Simulation summary

## wurtzite GaN (P63mc), Pt on Ga's site, charge 0, spin 3/2, about C3v symmetry, nucleus: Ga with 4 N at 1.93 to 1.95 Å, 3.21 Å from the atom with the most spin, mean of 6 alike
HSE06 results
remark: the isotropic part lacks core polarization
Fermi contact term for ⁶⁹Ga: -4.77 MHz
Ga-69 dipolar hyperfine constant A_dip (A∥ = A_iso + 2A_dip): -0.67 MHz